Computed values

r²SCAN gives Li3TaS4 in Pmn2_1, orthorhombic an enthalpy of formation of -1.3 eV atom⁻¹. r²SCAN+rVV10 predicts that InGaSe3 in Cc, monoclinic has an enthalpy of formation of -0.7 eV atom⁻¹. HSE06 gives Rb2TlLuF6 in P2_1, monoclinic an enthalpy of formation of -3.2 eV atom⁻¹. r²SCAN predicts that B20 FeGe in P213 has an enthalpy of formation of 0.1 eV atom⁻¹.